DFT results

Calculations on TaK2CsTe4 [I-42m] with r²SCAN+rVV10 yield an EFG V_zz (Te) of 3.17 ×10²¹ V/m² and an electric field gradient asymmetry η at the tellurium nucleus of 0.07.

With r²SCAN+U, we obtain for wilhelmkleinite (ZnFe2As2O10H2) an EFG V_zz (Zn) of -4.14 ×10²¹ V/m², an electric field gradient asymmetry η at the zinc nucleus of 0.50, a size of the Zn NMR quadrupolar coupling C_Q of 12.2 MHz, a max. NQR freq. (Zn) of 3.50 MHz, an EFG V_zz (Fe) of 2.12 ×10²¹ V/m² and an electric field gradient asymmetry η at the iron nucleus of 0.55.

Calculations on GaIn4Ag2 [C2/m] with r2SCAN yield an EFG V_zz (Ag) of -0.67 ×10²¹ V/m², an electric field gradient asymmetry η at the silver nucleus of 0.45, an EFG V_zz (Ga) of 1.37 ×10²¹ V/m², an electric field gradient asymmetry η at the gallium nucleus of 0.46, a size of the Ga NMR quadrupolar coupling C_Q of 5.67 MHz and a max. NQR freq. (Ga) of 2.93 MHz.

With r2SCAN, we obtain for Fe5Sn [C2/m] an EFG V_zz (Sn) of -2.23 ×10²¹ V/m² and an electric field gradient asymmetry η at the tin nucleus of 0.29.

With r2SCAN, we obtain for Pt2PdIrBa8 [Cmmm] an EFG V_zz (Pd) of -3.62 ×10²¹ V/m², an electric field gradient asymmetry η at the palladium nucleus of 0.43, a size of the Pd NMR quadrupolar coupling C_Q of 57.8 MHz and a max. NQR freq. (Pd) of 16.8 MHz.

Calculations on Pd4EuLaP4 [P4/mmm] with r2SCAN yield an EFG V_zz (La) of -1.25 ×10²¹ V/m², an electric field gradient asymmetry η at the lanthanum nucleus of 0.00, a size of the La NMR quadrupolar coupling C_Q of 6.24 MHz, a max. NQR freq. (La) of 1.34 MHz, an EFG V_zz (Eu) of -2.80 ×10²¹ V/m² and an electric field gradient asymmetry η at the europium nucleus of 0.12.

With r2SCAN, we obtain for Pd6PtGe [Cmmm] an EFG V_zz (Ge) of 8.01 ×10²¹ V/m², an electric field gradient asymmetry η at the germanium nucleus of 0.56, a size of the Ge NMR quadrupolar coupling C_Q of 38.0 MHz and a max. NQR freq. (Ge) of 6.17 MHz.

Calculations on Al4Sr3Ge2 [P-62m] with r2SCAN yield an EFG V_zz (Sr) of 3.80 ×10²¹ V/m², an electric field gradient asymmetry η at the strontium nucleus of 0.34, a size of the Sr NMR quadrupolar coupling C_Q of 28.0 MHz, a max. NQR freq. (Sr) of 4.63 MHz, an EFG V_zz (Ge) of -16.2 ×10²¹ V/m² and an electric field gradient asymmetry η at the germanium nucleus of 0.00.

With r²SCAN+rVV10, we obtain for Fr3Sb [P63/mmc] an EFG V_zz (Sb) of 2.86 ×10²¹ V/m², an electric field gradient asymmetry η at the antimony nucleus of 0.00, a size of the Sb NMR quadrupolar coupling C_Q of 37.5 MHz and a max. NQR freq. (Sb) of 11.3 MHz.

With r²SCAN+rVV10, we obtain for C12H9ClN4Pt [C2/c] an EFG V_zz (Cl) of 12.4 ×10²¹ V/m², an electric field gradient asymmetry η at the chlorine nucleus of 0.20, a size of the Cl NMR quadrupolar coupling C_Q of 24.5 MHz and a max. NQR freq. (Cl) of 12.3 MHz.

With r2SCAN, we obtain for AuAgScCa [P4mm] an EFG V_zz (Ca) of -1.94 ×10²¹ V/m², an electric field gradient asymmetry η at the calcium nucleus of 0.00, a size of the Ca NMR quadrupolar coupling C_Q of 1.91 MHz, a max. NQR freq. (Ca) of 0.410 MHz, an EFG V_zz (Sc) of 1.04 ×10²¹ V/m² and an electric field gradient asymmetry η at the scandium nucleus of 0.00.

With r²SCAN+rVV10, we obtain for Ba6SbPo2I3 [C2/m] an EFG V_zz (Sb) of 3.09 ×10²¹ V/m², an electric field gradient asymmetry η at the antimony nucleus of 0.07, a size of the Sb NMR quadrupolar coupling C_Q of 40.5 MHz, a max. NQR freq. (Sb) of 12.1 MHz, an EFG V_zz (Po) of 7.86 ×10²¹ V/m² and an electric field gradient asymmetry η at the polonium nucleus of 0.02.

Calculations on CoSeO4·5H2O [P-1] with r²SCAN+U+rVV10 yield an EFG V_zz (Se) of 1.34 ×10²¹ V/m² and an electric field gradient asymmetry η at the selenium nucleus of 0.41.

With r2SCAN, we obtain for Pd4Rh2W [C2/m] an EFG V_zz (W) of 7.31 ×10²¹ V/m², an electric field gradient asymmetry η at the tungsten nucleus of 0.32, an EFG V_zz (Rh) of -2.33 ×10²¹ V/m² and an electric field gradient asymmetry η at the rhodium nucleus of 0.37.

With r2SCAN, we obtain for RhRb4O4 [I4/m] an EFG V_zz (Rb) of 6.86 ×10²¹ V/m², an electric field gradient asymmetry η at the rubidium nucleus of 0.04, a size of the Rb NMR quadrupolar coupling C_Q of 22.1 MHz, a max. NQR freq. (Rb) of 11.1 MHz, an EFG V_zz (Rh) of 11.7 ×10²¹ V/m² and an electric field gradient asymmetry η at the rhodium nucleus of 0.00.

With r²SCAN+rVV10, we obtain for TlCaScCl6 [P-31c] an EFG V_zz (Sc) of -0.29 ×10²¹ V/m², an electric field gradient asymmetry η at the scandium nucleus of 0.00, a size of the Sc NMR quadrupolar coupling C_Q of 1.52 MHz, a max. NQR freq. (Sc) of 0.326 MHz, an EFG V_zz (Cl) of 4.64 ×10²¹ V/m² and an electric field gradient asymmetry η at the chlorine nucleus of 0.82.

With r2SCAN, we obtain for Zn4Zr3Mg [I4/mmm] an EFG V_zz (Mg) of 0.36 ×10²¹ V/m², an electric field gradient asymmetry η at the magnesium nucleus of 0.00, a size of the Mg NMR quadrupolar coupling C_Q of 1.73 MHz, a max. NQR freq. (Mg) of 0.520 MHz, an EFG V_zz (Zn) of 2.14 ×10²¹ V/m² and an electric field gradient asymmetry η at the zinc nucleus of 0.58.

With r²SCAN+rVV10, we obtain for VBeKTe3 [P2_1/m] an EFG V_zz (K) of -0.51 ×10²¹ V/m², an electric field gradient asymmetry η at the potassium nucleus of 0.85, a size of the K NMR quadrupolar coupling C_Q of 0.746 MHz, a max. NQR freq. (K) of 0.416 MHz, an EFG V_zz (Be) of -0.168 ×10²¹ V/m² and an electric field gradient asymmetry η at the beryllium nucleus of 0.02.

Calculations on C2H5N9O [P2_1/c] with r²SCAN+rVV10 yield an EFG V_zz (O) of -13.2 ×10²¹ V/m², an electric field gradient asymmetry η at the oxygen nucleus of 0.79, a size of the O NMR quadrupolar coupling C_Q of 8.15 MHz and a max. NQR freq. (O) of 2.23 MHz.

Calculations on TiLiK2P2 [Ibam] with r2SCAN yield an EFG V_zz (P) of 3.31 ×10²¹ V/m² and an electric field gradient asymmetry η at the phosphorus nucleus of 0.36.

Calculations on Rh2NiZr [P4/mmm] with r2SCAN yield an EFG V_zz (Zr) of -0.41 ×10²¹ V/m², an electric field gradient asymmetry η at the zirconium nucleus of 0.00, a size of the Zr NMR quadrupolar coupling C_Q of 1.76 MHz, a max. NQR freq. (Zr) of 0.529 MHz, an EFG V_zz (Ni) of 0.00 ×10²¹ V/m² and an EFG V_zz (Rh) of -6.45 ×10²¹ V/m².

Calculations on ZnNa3B5O10 [P2_1/c] with r2SCAN yield an EFG V_zz (Zn) of 4.40 ×10²¹ V/m², an electric field gradient asymmetry η at the zinc nucleus of 0.19, a size of the Zn NMR quadrupolar coupling C_Q of 13.0 MHz and a max. NQR freq. (Zn) of 3.86 MHz.

Calculations on CuY3 [P4/mmm] with r2SCAN yield an EFG V_zz (Cu) of -0.30 ×10²¹ V/m², an electric field gradient asymmetry η at the copper nucleus of 0.76, a size of the Cu NMR quadrupolar coupling C_Q of 1.61 MHz and a max. NQR freq. (Cu) of 0.881 MHz.

Calculations on C30H48O2 [P-1] with r²SCAN+rVV10 yield an EFG V_zz (O) of 16.8 ×10²¹ V/m², an electric field gradient asymmetry η at the oxygen nucleus of 0.65, a size of the O NMR quadrupolar coupling C_Q of 10.4 MHz and a max. NQR freq. (O) of 2.92 MHz.

With r2SCAN, we obtain for CoFe2Si [Immm] an EFG V_zz (Fe) of 3.73 ×10²¹ V/m², an electric field gradient asymmetry η at the iron nucleus of 0.20, an EFG V_zz (Co) of 4.38 ×10²¹ V/m², an electric field gradient asymmetry η at the cobalt nucleus of 0.08, a size of the Co NMR quadrupolar coupling C_Q of 44.5 MHz and a max. NQR freq. (Co) of 9.53 MHz.

With r2SCAN, we obtain for RuTbSi [Pnma] an EFG V_zz (Ru) of 7.62 ×10²¹ V/m², an electric field gradient asymmetry η at the ruthenium nucleus of 0.12, a size of the Ru NMR quadrupolar coupling C_Q of 84.7 MHz, a max. NQR freq. (Ru) of 25.4 MHz, an EFG V_zz (Si) of 2.14 ×10²¹ V/m² and an electric field gradient asymmetry η at the silicon nucleus of 0.63.

Calculations on Ag2Nb3TeSe6 [Amm2] with r2SCAN yield an EFG V_zz (Ag) of 8.80 ×10²¹ V/m², an electric field gradient asymmetry η at the silver nucleus of 0.50, an EFG V_zz (Te) of 77.7 ×10²¹ V/m² and an electric field gradient asymmetry η at the tellurium nucleus of 0.03.

With r2SCAN, we obtain for RhMgGe [Pnma] an EFG V_zz (Ge) of 8.87 ×10²¹ V/m², an electric field gradient asymmetry η at the germanium nucleus of 0.21, a size of the Ge NMR quadrupolar coupling C_Q of 42.1 MHz and a max. NQR freq. (Ge) of 6.98 MHz.

With r2SCAN, we obtain for TiHfGe2Sb2 [P4mm] an EFG V_zz (Hf) of -3.81 ×10²¹ V/m², an electric field gradient asymmetry η at the hafnium nucleus of 0.00, a size of the Hf NMR quadrupolar coupling C_Q of 310 MHz, a max. NQR freq. (Hf) of 66.5 MHz, an EFG V_zz (Ti) of -1.85 ×10²¹ V/m² and an electric field gradient asymmetry η at the titanium nucleus of 0.00.

With r2SCAN, we obtain for InPtPdY [P-6m2] an EFG V_zz (Pd) of -4.05 ×10²¹ V/m², an electric field gradient asymmetry η at the palladium nucleus of 0.00, a size of the Pd NMR quadrupolar coupling C_Q of 64.7 MHz, a max. NQR freq. (Pd) of 19.4 MHz, an EFG V_zz (In) of 17.3 ×10²¹ V/m² and an electric field gradient asymmetry η at the indium nucleus of 0.00.

With r²SCAN+rVV10, we obtain for IrLa3S2 [I4/mmm] an EFG V_zz (S) of -1.27 ×10²¹ V/m², an electric field gradient asymmetry η at the sulfur nucleus of 0.00, a size of the S NMR quadrupolar coupling C_Q of 2.14 MHz and a max. NQR freq. (S) of 1.07 MHz.

Calculations on HfTi2IrAu2Al3 [Amm2] with r2SCAN yield an EFG V_zz (Hf) of -5.53 ×10²¹ V/m², an electric field gradient asymmetry η at the hafnium nucleus of 0.78, a size of the Hf NMR quadrupolar coupling C_Q of 451 MHz, a max. NQR freq. (Hf) of 90.3 MHz, an EFG V_zz (Ti) of -1.59 ×10²¹ V/m² and an electric field gradient asymmetry η at the titanium nucleus of 0.61.